First-principles data

When a Cl atom (bonded to Al and 2 Ni of the surface) of reacted GaCl3 (split into Cl2Ga (on Al and Ni) and Cl (on Al and Ni)) on NiAl(110) (clean surface) (θ = 1.08 nm⁻²) is calculated with r²SCAN+rVV10 (remark: other products may be lower), the length of the Cl-Al bond to the substrate is 2.31 Å, the length of the shortest bond from chlorine to surface nickel is 2.45 Å, the maximum Cl–Ni bond distance to the substrate is 2.47 Å and the height relative to the topmost heavy atom of the surface before adsorption is 1.7 Å.

When a Cl atom (bonded to Al, and to Ru of the surface) of intact adsorbed AlMe2Cl on Ru(0001) with one hcp-bound O atom per four top-layer Ru atoms (2×2 periodicity) (θ = 0.99 nm⁻²) is calculated with r²SCAN+rVV10, the interatomic distance between bonded Cl and Al atoms is 2.34 Å, the length of the Cl-Ru bond to the substrate is 2.45 Å and the height relative to the topmost heavy atom of the surface before adsorption is 1.3 Å.

We ran r²SCAN+rVV10 on a Cl atom (bonded to Al; accepting 2 H bonds from O) of intact adsorbed AlMe2Cl on amorphous Al2O3 with 7.2 OH per nm² (coverage 0.90 per nm²) (remark: one small patch, and a learned potential made the glass; the surface is metastable, as it has a lower form; a bond of the surface opens) and found that its interatomic distance between bonded Cl and Al atoms is 2.24 Å, its shortest HB length rHB (H to acceptor, accepted from O–H) is 2.15 Å and its height relative to the topmost heavy atom of the surface before adsorption is -0.4 Å.

When a Cl atom (bonded to Al) of intact adsorbed AlCl3 on bare (111)-oriented rhodium surface (θ = 1.01 nm⁻²) is calculated with r²SCAN+rVV10 (remark: at best metastable, as a reacted form is lower), the interatomic distance between bonded Cl and Al atoms is 2.11 Å and the height relative to the topmost heavy atom of the surface before adsorption is 3.7 Å.

We ran r²SCAN+rVV10 on a Cl atom (bonded to Al; one of 5 alike) of intact adsorbed Al2Cl6 on α-cristobalite SiO₂(101) surface with 4.9 single silanol groups per nm² (θ = 0.61 nm⁻²) (remark: partly dissociated, with a bond stretched by over 18%; at best metastable, as a reacted form is lower) and found that its interatomic distance between bonded Cl and Al atoms is 2.08 Å and its height relative to the topmost heavy atom of the surface before adsorption is 2.0 Å.

When a Cl atom (bonded to Al, and to Zn of the surface) of intact adsorbed AlCl3 on bare amorphous InGaZnO4 (coverage 0.86 per nm²) is calculated with r²SCAN+rVV10 (remark: one small patch, and a learned potential made the glass), the interatomic distance between bonded Cl and Al atoms is 2.43 Å, the length of the Cl-Zn bond to the substrate is 2.24 Å and the height relative to the topmost heavy atom of the surface before adsorption is 0.6 Å.

We ran r²SCAN+rVV10 on a Cl atom (bonded to Al, and to Ti of the surface) of intact adsorbed AlMe2Cl on TiN(100) (clean surface) (θ = 0.86 nm⁻²) and found that its interatomic distance between bonded Cl and Al atoms is 2.23 Å, its length of the Cl-Ti bond to the substrate is 2.63 Å and its height relative to the topmost heavy atom of the surface before adsorption is 2.5 Å.